DFT results

formula & system & theory & Bader charge of the reacting Ru atom at the transition state [e] & Bader charge of the reacting Hf atom at the transition state [e] \\
\hline
bare Ru(0001) & reaction HfCp2Me2 → Hf(C5H5)Me2* + C5H5* (HfCp2Me2 = bis(cyclopentadienyl)dimethylhafnium), 1.01 nm² cell & r2SCAN+rVV10 & 0.00 & 1.93 \\